Within HSE06, a-In-Ga-O (In:Ga = 1:1) containing an H_i defect (structure 7, 180 atoms per cell, EF = EC, μ = ½E(H₂)) (remark: a learned potential made the glass; the activation energy is too high, to judge by measurements) is found to have an E_form,min + E_mig (long-range), charge +1 of 0.36 eV.
H_i in a-In-Ga-Zn-O (In:Ga:Zn = 1:3:6) (structure 1, 154 atoms per cell, EF = EC, μ = ½E(H₂)) was studied in HSE06 (remark: a learned potential made the glass; the activation energy is too high, to judge by measurements), where its E_form,min + E_mig (long-range), charge +1 equals 0.47 eV.